DFT results

orthorhombic PdPt2B (Cmcm, orthorhombic) (without spin polarization) was studied in r²SCAN, where its volumetric mass density equals 15.91 g/cc, its crystal binding energy relative to isolated atoms equals 5.64 eV per atom and its DOS at the Fermi level equals 0.393 per eV per atom.